Calculated properties

compound; space group; case; method; remark; result
tetragonal ordered GaTe0.5S0.5; P4/mmm; P = 3 GPa; LDA; -; Fermi velocity averaged over the Fermi surface 9.033 10⁵ m/s
tetragonal Ga2SiSe; I-42d; -; PBEsol; doubtful; total (electronic + ionic) dielectric constant 16.4
Ni4Ru3Al; Pmmm; +1.5% biaxial strain in the (001) plane; PET-OMAD-S (machine-learned potential); -; cell volume per atom 12.0 Å³ per atom
epsilon-TiO; -; -; MACE-MPA-0 (machine-learned potential); -; "modulus of rigidity (Hill average) 64.45 GPa; Hill-averaged Young's modulus 172.8 GPa; C11 252.7 GPa; C12 147.0 GPa; C13 133.4 GPa; C33 291.2 GPa"
rhombohedral BaZnC2O6; R-3m; -; HSE06+BSE; -; "binding energy of the lowest Q = 0 exciton 1.536 eV; 589 nm refractive index with excitonic contributions included 1.756"
AgCd2AlTe4; I-42m; -; PBEsol; -; cell volume per atom 32.0 Å³ per atom
Cs3AsO4; Imm2; -; MACE-MPA-0+D3(BJ) (machine-learned potential); -; bulk modulus K 25 GPa
orthorhombic Ni3Sn2Bi; Cmcm; -; PET-OMat-S (machine-learned potential); -; bulk modulus K 104 GPa
monoclinic NbSn2PtS8; P2/m; -; rev-vdW-DF2; -; density of states within about 0.4 eV of the Fermi energy 0.299 states/eV per atom
Ti4Mn3Pd; P4/mmm; -; SevenNet-l3i5 (machine-learned potential); -; cell volume per atom 14.0 Å³ per atom
rhombohedral InSnSb; R3m; -; HSE06; doubtful: it includes the strain energy of another functional's geometry; ΔH_f 0.03 eV atom⁻¹
Na2LiAu3C6; R32; -; HSE06; -; cell volume per atom 20.2 Å³ per atom
triclinic HfZr2CrC4; P1; P1 atomic arrangement; PBEsol; -; "density of states within about 0.4 eV of the Fermi energy 0.366 states/eV per atom; electron spin polarization in an energy window around E_F 24.56 %; max. atomic spin moment m_s 1.280 μB; energy relative to the C2/m ordering 36.19 meV/atom"
YGaBr6; Fm-3m; -; PBEsol; -; "Poisson's ratio (Voigt–Reuss–Hill average) 0.293; polycrystalline P-wave velocity 3.971 km s⁻¹; shear sound speed (polycrystalline) 2.147 km s⁻¹; θ_D^el 214.8 K"
rhombohedral Pb3Mg2Se5; R-3m; -; MACE-MPA-0 (machine-learned potential); -; lowest zone-center optical phonon frequency (negative if imaginary) 34.22 cm^-1
FeTlO3; R-3; -; PBEsol; doubtful: it relaxed to a cell whose proportions differ from the given one's by over 8%; max. atomic spin moment m_s 1.916 μB